HSE12s gives Pt3GeSi2 [C222] (remark: doubtful; without LO-TO splitting) a highest optical phonon frequency at Γ of 373 cm-1.